First-principles data

| Formula | Space group | Method | Remark | Energy of mixing from Hg2SiS4 and Hg2SiSe4 in the I-4 structure [meV/atom] |
|---|---|---|---|---|
| Hg<sub>2</sub>SSe<sub>3</sub>Si | P1 | r²SCANh | doubtful: it includes the strain energy of another functional's geometry | 1.999 |